Computed values

Formula; Symmetry; System; Functional; Remark; Result
CuScTi2S6; Cm; element: Cu, temperature: 600, vacancies: 0; PET-MAD corrected by r2SCAN, by classical dynamics; -; "log tracer diffusion coefficient of Cu (or its upper limit) at 600 K in the perfect crystal -5.01 log₁₀ of cm²/s; log10 of Cu's ionic conductivity (or its upper limit) at 600 K in the perfect crystal, in dynamics under a potential corrected by DFT -0.65 S/cm; activation energy of Cu's diffusion in the perfect crystal, in dynamics under a potential corrected by DFT 0.18 eV"
LiNiCuSi; F-43m; -; r²SCAN; -; formation energy -0.33 eV/atom
EuAg16Hg7Ge8Te16Se16; P2; -; r2SCAN+rVV10; the magnetic order is undecided; net magnetic moment 0.11 μB/atom
CaBiSbO6; P312; -; HSE06; -; "calculated least direct gap 3.54 eV; calculated band gap with spin-orbit coupling 3.28 eV"
Na2Ba3Sr3Ca2B6N12(110) surface; P-1; -; r²SCAN; may be polar; surface energy 1.17 J/m2
TlGdW2O8(114) surface; I-4; -; r²SCAN; perhaps lowered by a distortion; surface energy 0.36 J/m2
Ba8Al12O25; P-43m; -; HSE06; -; "density 3.65 g/cm³; energy above competing phases 11 meV/atom"
BaLaH2OCl; P4/nmm; -; HSE06; -; "calculated least direct gap 4.36 eV; calculated band gap with spin-orbit coupling 4.18 eV"
Ni17CuSn4TeSe3; P4mm; -; r²SCAN; the magnetic order is undecided; "largest atomic moment 0.25 μB; magnetisation 0.03 T; size of the spin polarisation at Fermi level 4 %; lead of parallel spins over the best other order -1 meV per magnetic atom"
ScPdSn; F-43m; -; r²SCAN; -; "energy above competing phases 13 meV/atom; states at Fermi level 0.91 per eV per atom"
TaMoC; P3m1; no spin; r²SCAN; -; volume 13.1 Å³/atom
Mn2P(210) surface; Pnma; -; RPBE; -; adsorption energy of whole N2 in RPBE -0.58 eV